Simulation summary

Crystal, Space group, Theory, Incompressibility [GPa]
K3SbSe4, R3c, r2SCAN+rVV10, 17
MgCo6Ge6, P6/mmm, DFT (r2SCAN), 176
Cu1 Ni3 O1, Pm-3m, DFT (r2SCAN), 176
Mg1 S1 Se2 Zn2, Cmc2_1, r2SCAN+rVV10, 65